Simulation summary

Within r2SCAN on r2SCAN+rVV10 geometries, a C atom (in C4H10Ga; bonded to 2 H, C and Ga) of reacted GaEt3 (split into C4H10Ga (on Al and O) and C2H5 (on Al)) on clean (0001) face of Al2O3 in the alpha phase (surface concentration Γ = 0.73 nm⁻²) (remark: other products may be lower) is found to have a Bader effective charge of carbon in the ground state of -0.33 e, a q_Bader(C) with the core hole (hole charge included) of -1.15 e and an extra electrons in the adsorbate's Bader volumes with the core hole relative to the ground state (overestimate of charge transfer) of 0.19. A C atom (in C6H14NSi; bonded to H, N and 2 C; one of 2 alike) of reacted SiH3(NiPr2) (split into C6H14NSi (on O and Ru) and 3 × H (on Ru)) on Ru(0001), with a quarter layer of O in hcp hollows (2×2) (coverage 0.99 per nm²) was studied in r2SCAN on r2SCAN+rVV10 geometries (remark: other products may be lower; the hole is probably overscreened in this small cell), where its q_Bader(C) with the core hole (hole charge included) equals -0.69 e and its extra electrons in the adsorbate's Bader volumes with the core hole relative to the ground state (overestimate of charge transfer) equals 0.42. Within RPBE, interstitial C in Co in Fm-3m (ferromagnetic, most stable site, C next to 6 Co) is found to have a Bader charge on C of -0.93 e, a V_Bader(C) of 7.4 Å³, an atomic magnetic moment of carbon of 0.11 μB and a net magnetic moment change vs. the perfect lattice of -3.2 μB. A C atom (bonded to 3 H and N; the lower in binding energy of 2 such) of gaseous N,N'-dimethylacetamidine (HMe-amd) (isolated-molecule calculation) was studied in r2SCAN on r2SCAN+rVV10 geometries, where its Bader effective charge of carbon in the ground state equals 0.37 e and its q_Bader(C) with the core hole (hole charge included) equals -0.76 e. A surface C atom (bonded to 3 H, and to C of the adsorbate; 1.8 Å above the adsorbate-free surface's top heavy atom) beside reacted 3-hexyne (turned into C7H13 (with CH3 from the slab, on Si)) on low-cristobalite SiO2 (101) facet carrying trimethylsilyloxy groups at 2.4/nm² and OH at 2.4/nm² (surface concentration Γ = 0.61 nm⁻²) was studied in r2SCAN on r2SCAN+rVV10 geometries (remark: one of several forms of this termination; other products may be lower), where its Bader effective charge of carbon in the ground state equals -0.03 e and its q_Bader(C) with the core hole (hole charge included) equals -1.10 e. Within r2SCAN on r2SCAN+rVV10 geometries, a C atom (bonded to 3 C and Ru; one of 2 alike) of intact adsorbed Ru(EtCp)2 on clean monoclinic HfO2(-111) surface (surface concentration Γ = 0.76 nm⁻²) is found to have a Bader effective charge of carbon in the ground state of -0.07 e, a q_Bader(C) with the core hole (hole charge included) of -1.17 e and an extra electrons in the adsorbate's Bader volumes with the core hole relative to the ground state (overestimate of charge transfer) of 0.09. Within r2SCAN on r2SCAN+rVV10 geometries, a C atom (in CO; bonded to O, and to 2 Si of the surface) of reacted CO (inserted into a surface Si-Si bond) on H–Si(100)(2×1) with one Si–H bond per dimer atom (surface concentration Γ = 0.85 nm⁻²) (remark: other products may be lower) is found to have a Bader effective charge of carbon in the ground state of -0.15 e. A C atom (bonded to 3 H and Al, and to Ti of the surface; one of 2 alike) of intact adsorbed AlMe3 on clean TiN(100) (surface concentration Γ = 0.86 nm⁻²) was studied in r2SCAN on r2SCAN+rVV10 geometries (remark: the hole is probably overscreened in this small cell), where its q_Bader(C) with the core hole (hole charge included) equals -1.40 e and its extra electrons in the adsorbate's Bader volumes with the core hole relative to the ground state (overestimate of charge transfer) equals 0.35. Within r2SCAN on r2SCAN+rVV10 geometries, a C atom (bonded to 3 H and C) of gaseous trimethoxy(propyl)silane (Si(nPr)(OMe)3) (isolated-molecule calculation) is found to have a Bader effective charge of carbon in the ground state of 0.11 e and a q_Bader(C) with the core hole (hole charge included) of -1.09 e. A C atom (bonded to 3 H and Si; C-Si 1.86 Å; one of 3 alike) of intact adsorbed SiMe4 on p(2×2)-O/Ir(111) (0.25 ML, fcc hollow) (surface concentration Γ = 0.98 nm⁻²) was studied in r2SCAN on r2SCAN+rVV10 geometries, where its Bader effective charge of carbon in the ground state equals -0.73 e and its range of initial-state C 1s core-level shifts among like atoms (max − min) equals 0.16 eV. A C atom (bonded to H, O and 2 C) of intact adsorbed iPrOH on bare C54-TiSi2(001) (coverage 0.64 per nm²) was studied in r2SCAN on r2SCAN+rVV10 geometries (remark: the thin slab distorts; the surface is metastable, as it has a lower form), where its Bader effective charge of carbon in the ground state equals 0.45 e, its q_Bader(C) with the core hole (hole charge included) equals -0.61 e and its extra electrons in the adsorbate's Bader volumes with the core hole relative to the ground state (overestimate of charge transfer) equals 0.44. A C atom (bonded to 3 H and Al, and to Mo of the surface; one of 3 alike) of intact adsorbed AlMe3 on uncovered (110) face of molybdenum (surface concentration Γ = 0.89 nm⁻²) was studied in r2SCAN on r2SCAN+rVV10 geometries (remark: at best metastable, as a reacted form is lower), where its Bader effective charge of carbon in the ground state equals -0.77 e, its q_Bader(C) with the core hole (hole charge included) equals -1.41 e, its extra electrons in the adsorbate's Bader volumes with the core hole relative to the ground state (overestimate of charge transfer) equals 0.65 and its range of initial-state C 1s core-level shifts among like atoms (max − min) equals 0.05 eV. Within r2SCAN on r2SCAN+rVV10 geometries, a C atom (in C4H10Ga; bonded to 3 H and C; one of 2 alike) of the adsorbed product of the step O-H* + GaEt3 → O-GaEt2* + C2H6 on ZnO(0001) (wurtzite, hydroxylated, 5.6 bridging OH/nm²) (surface concentration Γ = 0.92 nm⁻²) (remark: the slab has an unscreened polarization field; the product may have lower forms) is found to have a Bader effective charge of carbon in the ground state of 0.05 e, a q_Bader(C) with the core hole (hole charge included) of -1.07 e, an extra electrons in the adsorbate's Bader volumes with the core hole relative to the ground state (overestimate of charge transfer) of 0.11 and a range of initial-state C 1s core-level shifts among like atoms (max − min) of 0.10 eV. A C atom (in C5O5W; bonded to O and W; one of 4 alike) of reacted W(CO)6 (split into C5O5W (on Al and Ni) and CO (on Ni)) on clean NiAl(110) (surface concentration Γ = 1.08 nm⁻²) was studied in r2SCAN on r2SCAN+rVV10 geometries (remark: other products may be lower), where its Bader effective charge of carbon in the ground state equals 0.77 e, its q_Bader(C) with the core hole (hole charge included) equals 0.13 e and its extra electrons in the adsorbate's Bader volumes with the core hole relative to the ground state (overestimate of charge transfer) equals 0.93. A C atom (bonded to 3 H and Si; one of 2 alike) of intact adsorbed SiMe2(NMe2)2 on uncovered (111) face of rhodium (surface concentration Γ = 1.01 nm⁻²) was studied in r2SCAN on r2SCAN+rVV10 geometries, where its Bader effective charge of carbon in the ground state equals -0.84 e and its range of initial-state C 1s core-level shifts among like atoms (max − min) equals 0.16 eV. Within r2SCAN on r2SCAN+rVV10 geometries, a C atom (in C2H3O; bonded to 3 H and C) of reacted acetic acid (split into C2H3O (on Ta) and OH (on Ta)) on adsorbate-free cubic-phase TaN(100) with structural distortion (surface concentration Γ = 0.65 nm⁻²) (remark: the thin slab distorts; the surface is metastable, as it has a lower form; other products may be lower) is found to have a Bader effective charge of carbon in the ground state of 0.06 e, a q_Bader(C) with the core hole (hole charge included) of -1.10 e and an extra electrons in the adsorbate's Bader volumes with the core hole relative to the ground state (overestimate of charge transfer) of 0.67.